Calculations on Hg substituting for Na in NaAgF2 (R-3m) (1 in 7) with r2SCAN+D4 yield a theoretical widest gap near the Fermi level of 1.442 eV and a theoretical gap between filled and empty levels of 0.000 eV.